Simulation summary

crystal & space group & theory & volume [Å³ per atom] \\
\hline
La8PdAu4 & R-3m & PBEsol & 32.2 \\
zinc vanadium oxide Zn2VO4 & Imma & r2SCAN & 10.6 \\
Lu2Zr2O7 & C2/m & r2SCAN & 15.8 \\
Cd3Te2Se & Cc & r2SCAN & 33.0 \\
ScVO3 & Pnma & r2SCAN+U & 10.3 \\
yttrium hafnium cobalt arsenide YHfCoAs2 & P63mc & r2SCAN & 18.7 \\
lithium copper fluoride Li3CuF6 & R-3 & r2SCAN & 10.0 \\
BaLaSn & I4/mmm & r2SCAN & 40.4 \\